Calculated properties

## TaNbP2 in Cc
DFT-r2SCAN results
remark: doubtful: it includes the strain energy of another functional's geometry
energy relative to the Pc ordering: 0.127 meV per atom